First-principles data

vacuum-separated ZrO2 (001) slab containing 6 cation planes and constructed from the non-centrosymmetric orthorhombic structure (space group Pca2_1), polar c axis, 1 H2O adsorbed on each surface per 27 Å² cell, surfaces labeled by the as-cut polarization / LDA on r2SCAN+rVV10 geometries (remark: not checked against measurements; the film left that phase as it relaxed, and what it became depends on the search; sensitive to the arrangement of H) / vacuum level on the side the polarization points toward minus that on the opposite side -0.12 eV
vacuum-separated Hf0.5Zr0.5O2 (111) slab containing 5 cation planes and constructed from the non-centrosymmetric orthorhombic structure (space group Pca2_1), polar axis c, Hf and Zr in alternate planes, at -3% biaxial strain, with 1 × (OH⁻ added on the positive face and H⁺ added on the negative face) per 43 Å² cell / PBEsol on r2SCAN+rVV10 geometries (remark: not checked against measurements; sensitive to the arrangement of H) / vacuum level on the side the polarization points toward minus that on the opposite side 0.06 eV
vacuum-separated HfO2 (001) slab containing 6 cation planes and constructed from the non-centrosymmetric orthorhombic structure (space group Pca2_1), c as polar axis, both surfaces NH-substituted (2 NH for 2 O per 26 Å² on each), P+ and P− faces as cut / HSE06 on r2SCAN+rVV10 geometries (remark: not checked against measurements; the film left that phase as it relaxed, and what it became depends on the search; sensitive to the arrangement of H) / vacuum level on the side the polarization points toward minus that on the opposite side 0.00 eV